Computed values

Calculations on Os on Al's site in wurtzite AlN (P63mc) (charge -2, spin 3/2, about C3v symmetry, nucleus: Al with 4 N at 1.87 to 1.90 Å, 5.22 Å from the atom with the most spin, mean of 6 alike) with DFT-HSE06 (remark: the isotropic part lacks core polarization) yield a ²⁷Al Fermi contact coupling A_iso of 3.09 MHz and an axial part b of the aluminum-27 hyperfine interaction (A∥ = A_iso + 2b) of 0.28 MHz.